Computed values

## hexagonal gallium mononitride, substitutional Li on the Ga site neighboring substitutional Fe on the Ga site (LiGa–FeGa), charge +1, spin 3, about Cs symmetry, nucleus: N with 3 Ga at 1.95 to 1.96 Å and 1 Li at 2.20 Å, 3.85 Å from the atom with the most spin, mean of 2 alike
PBEsol on HSE06 geometries results
remark: may be spin-contaminated; not a gapped ground state in this method
isotropic ¹⁴N hyperfine coupling a: 2.17 MHz
axial ¹⁴N hyperfine coupling b (A∥ = a + 2b): 3.43 MHz
quadrupole coupling eQVzz/h of ¹⁴N: 1.44 MHz
net spin on the atom (in its Voronoi cell): 0.469 electrons

## beta-Si3N4 (0001) (clean surface), surface N atom (bonded to 3 Si, and to Al of the adsorbate; 1.5 Å below the adsorbate-free surface's top heavy atom) beside the adsorbed product of the step AlMe2(OiPr) → AlMe(OiPr)* + Me*, surface coverage 0.67 nm⁻²
HSE06 ΔSCF on r2SCAN+rVV10 geometries results
remark: its lab check passed, but had no case like this; the surface is metastable, as it has a lower form; the product may have lower forms
core-level N 1s binding energy (from the vacuum level of the adsorbate-free surface, calibrated to one measured line): 402.90 eV
core-level N 1s binding-energy shift (relative to the substrate's own line): 0.24 eV

## wz-AlN with Hf and compensating vacancies on 6.25% and 2.08% of the cation lattice sites, respectively, uniform switching path through layered-hexagonal, (0001) film, ε_biax = -3%, one quasirandom Al44Hf3N48 cell
r2SCAN+rVV10 results
remark: not checked against measurements
switching barrier: 580.8 meV per formula unit
energy of the reversed state relative to the start, with the dopants left in place: 3.6 meV per formula unit
spontaneous polarization (half the charge switched along c): 143.1 μC/cm²

## splitting of surface-bound CH3CH2CH2N(CH3)CH3 into surface-bound CH3CHCH2N(CH3)CH3 and one hydrogen adatom on the nickel/silicon-terminated (010) face of NiSi (b the shortest axis, c the longest)
RPBE//rev-vdW-DF2 results
activation barrier from the adsorbed reactant: 1.16 eV
energy of the transition state relative to the gas-phase reactant: 1.22 eV

## protonolysis reaction Si(CH3)4(g) + CH3SH(g) → Si(CH3)3(SCH3)(g) + CH4(g)
ωB97X-D3(BJ) results
reaction entropy at 298 K and 1 bar: -3.6 J/(mol K)
zero-point contribution to the reaction enthalpy: 3.8 kJ/mol

## glassy In2O3, In atom (bonded to 6 O; 3.75 Å from the defect) at interstitial H (charge -1; as H on metal; nearest metals In at 1.9 Å, In at 2.7 Å, In at 2.9 Å, In at 3.1 Å and In at 3.2 Å)
r2SCAN results
remark: not checked against measurements; a learned potential made the glass; usually not the lowest form at this charge; without the cell's charged background, about 0.2 eV higher per unit of positive charge; with the core hole its sign may differ
initial-state In 1s binding-energy shift (relative to its element's mean in the defect-free film): -0.04 eV
initial-state In 1s binding-energy shift (relative to the same atom without the defect): -0.01 eV

## Si dangling-bond trap with three C back-bonds near the nitridated SiO2/4H-SiC interface on the polar faces, 0.7 Å into the 4H-SiC from interface 1, the Si face, (0001), of 4H-SiC against nitrided SiO2, total charge 0, reaction: Si-H + HF → Si-F + H2
HSE06 results
remark: one path at one site in one model; not checked against measurements
forward barrier: 1.76 eV

## chlorine-modified monoclinic ZrO2(-111) (formerly bare, O substituted by 2 Cl, 3.0 per nm²), recoil ejection of Zr from the surface, kick along the outward normal to Zr, 4 Zr-O and 2 Zr-Cl bonds to the surface, 2.35 Å below the highest atom, 1.33 nm² cell at 0 K, one trajectory at 20.5 eV recoil
r2SCAN molecular dynamics results
remark: may be off, as the trajectory didn't conserve energy well
gain in potential energy (at 8.25 fs): 2.03 eV
gain in potential energy (at 17.34 fs): 5.10 eV
gain in potential energy (at 25.81 fs): 6.29 eV
gain in potential energy (at 37.09 fs): 7.58 eV
gain in potential energy (at 51.83 fs): 9.08 eV
gain in potential energy (at 69.99 fs): 11.52 eV